Calculated properties

rev-vdW-DF2//r2SCAN+rVV10 predicts that the reaction F* + Hf(NEtMe)4 → NEtMe* + HfF(NEtMe)3 (Hf(NEtMe)4 = tetrakis(ethylmethylamido)hafnium) on fluorine-functionalized amorphous SiO$_{2}$ at a coverage of 4.1 F/nm² (surface cell area 1.45 nm²) (remark: not checked against measurements; one patch of a glass that a learned potential made; the slab has a lower form) has a reaction energy (from the separated reactants to the adsorbed products) of -1.00 eV, a reaction energy (from the separated reactants to the separated products) of -0.68 eV and a desorption energy of the gaseous product of 0.32 eV.